Calculated properties

1. near-interface Ga dangling bond (3 × N back bonds) with NH₂ added, Si₃N₄ on polar Al₀.₂₅Ga₀.₇₅N faces, 0.6 Å inside Al₀.₂₅Ga₀.₇₅N from interface 1, where its (0001) metal face meets Si₃N₄: HISS (remark: one site in one model; the site was built around H, so may be tight; a lower structure may be missing; the passivant also bonds to other atoms; its depth differs with its charge; not checked against measurements) energy of the passivation reaction with N₂ and H₂ molecules as atom reservoirs, Fermi level at the mid-gap of Al₀.₂₅Ga₀.₇₅N, exothermic < 0 -2.32 eV, reaction energy for defect + NH₃ → passivated defect + 1/2 H₂ (negative if exothermic), Fermi level at midgap of Al₀.₂₅Ga₀.₇₅N -1.09 eV
2. near-interface O vacancy with added NH, for a-Al₂O₃ on a-InGaZnO₄, within non-crystalline InGaZnO₄, 1.5 Å from interface no. 1: HSE06 (remark: one site in one model; a nearby site is lower; a lower state of another sort isn't counted; a lower structure may be missing; the passivant doesn't stay bonded at the defect; includes a wider rearrangement of the stack; an unsure charge correction; not checked against measurements) E_pass (N₂ and H₂ molecular references, < 0 if exothermic) at EF = E_midgap of amorphous InGaZnO₄ -1.36 eV, E_pass for NH₃ passivation with H₂ evolution, negative if exothermic, EF = midgap of amorphous InGaZnO₄ -0.25 eV